{"compound": "monoclinic ZnPt3Ti2", "space_group": "C2/m, #12", "system": "(100) surface, 8.2 Å thick film", "method": "DFT-LDA", "magnetic moment [μB/atom]": 0.01}
{"compound": "orthorhombic CrB4", "space_group": "Pnnm, #58", "system": "(001) surface, 8.5 Å thick film", "method": "r²SCAN", "magnetic moment [μB/atom]": 0.11}
{"compound": "trigonal IrScBaO6", "space_group": "P312, #149", "system": "(11-20) surface, 8.0 Å thick film", "method": "r²SCAN", "magnetic moment [μB/atom]": 0.07}
{"compound": "cubic OsLaRa2O6", "space_group": "Fm-3m, #225", "system": "(110) surface, 12.2 Å thick film", "method": "TM", "remark": "not the ground state", "magnetic moment [μB/atom]": 0.28}